Simulation summary

| Crystal | Space group | Theory | States at the Fermi level [per eV per atom] |
|---|---|---|---|
| AlCoFe2 | Pmmm, #47 | r2SCAN meta-GGA | 0.62 |
| ZnLa6Si2 | Immm, #71 | r2SCAN meta-GGA | 0.79 |
| In3Pt2Sc2Y | Amm2, #38 | r2SCAN meta-GGA | 0.56 |
| GaPt3Ac2Si4 | P-4m2, #115 | r2SCAN meta-GGA | 0.32 |
| SnGa2AuBa | I4mm, #107 | r2SCAN meta-GGA | 0.40 |
| Pt4Ni3Sb | I4/mmm, #139 | r2SCAN meta-GGA | 0.90 |
| Ga2ZnCu4Ca | R-3m, #166 | r2SCAN meta-GGA | 0.35 |
| CuIr2Mg | C2/m, #12 | r2SCAN meta-GGA | 0.74 |
| SnZn2Pt9 | P4/mmm, #123 | r2SCAN meta-GGA | 0.73 |
| GeVO2 | C2/m | r2SCAN+U | 0.13 |
| PdMgCaGe2 | I-4m2, #119 | r2SCAN meta-GGA | 0.27 |
| Au3RuNb12 | Pmmm, #47 | r2SCAN meta-GGA | 1.13 |